Computed values

Formula	Space group	Theory	Mixing energy relative to KCl and CsCl in the Fm3̄m structure [meV per atom]
CsKCl2	P4/mmm	PET-MAD-S 1.6 (machine-learned potential)	49.23